Simulation summary

AlNb3V8 (P3m1), W_V center (site 2 of 4), 1 of 24 replaced / r2SCAN+SOC / mean density of states in a window of roughly ±0.4 eV centred on EF 1.066 states/eV per atom